rutile tin dioxide, In at the Sn position, charge 0, spin 1/2, about Cs symmetry, nucleus: Sn with 6 O at 2.04 to 2.08 Å, 4.89 Å from the atom with the most spin, mean of 2 alike
functional: r²SCAN on HSE06 geometries
Voronoi atomic spin population ρ: -0.001 electrons

hafnon (hafnium silicate), B–vacancy complex (B_Si–V_O), charge +2, spin 1/2, about Cs symmetry, nucleus: Si with 4 O at 1.62 to 1.63 Å, 3.34 Å from the atom with the most spin, mean of 2 alike
functional: PBEsol on HSE06 geometries
Voronoi atomic spin population ρ: -0.001 electrons

baddeleyite (zirconia), Rh at the Zr position, charge 0, spin 1/2, about C1 symmetry, nucleus: Rh with 6 O at 1.90 to 2.21 Å, part of the defect and with the most spin
functional: r²SCAN on HSE06 geometries
Voronoi atomic spin population ρ: 0.651 electrons

4H-silicon carbide, Pt interstitial, 4H polytype, charge -1, spin 1/2, about C1 symmetry, nucleus: Si with 4 C at 1.87 to 1.90 Å and 1 Si at 2.54 Å, 2.54 Å from the atom with the most spin
functional: PBEsol on HSE06 geometries
Voronoi atomic spin population ρ: 0.041 electrons

monoclinic HfO2 [P21/c], Ti on Hf's site next to interstitial N, charge +2, spin 1/2, about C1 symmetry, nucleus: Hf with 7 O at 2.06 to 2.28 Å and 1 N at 2.43 Å, 2.43 Å from the atom with the most spin
functional: DD-PBE0 on HSE06 geometries
Voronoi atomic spin population ρ: -0.006 electrons

α-quartz silica, Cd at the Si position, charge -1, spin 1/2, about C1 symmetry, nucleus: Si with 4 O at 1.60 to 1.66 Å, 1.66 Å from the atom with the most spin
functional: hybrid DFT (HSE06)
Voronoi atomic spin population ρ: -0.004 electrons
s-orbital spin population in the atom's PAW sphere: -0.004 electrons
Np↑ − Np↓ in the atom's PAW sphere: -0.009 electrons
Nd↑ − Nd↓ in the atom's PAW sphere: 0.003 electrons

hexagonal lanthanum oxide, Ge–N complex (Ge_La–N_O), charge +1, spin 1/2, on the O site with 4 La at a mean 2.39 Å, about C1 symmetry, nucleus: La with 7 O at 2.40 to 2.75 Å, 4.98 Å from the atom with the most spin
functional: DD-PBE0 on HSE06 geometries
remark: this charge is never the stable one
Voronoi atomic spin population ρ: 0.005 electrons

Si (silicon), Zn–Li complex (Zn_Si–Li_i), charge 0, spin 1/2, about C1 symmetry, nucleus: Si with 4 Si at 2.36 to 2.37 Å, 7.69 Å from the atom with the most spin
functional: PBEsol on HSE06 geometries
remark: probably depends on the cell's size
Voronoi atomic spin population ρ: 0.019 electrons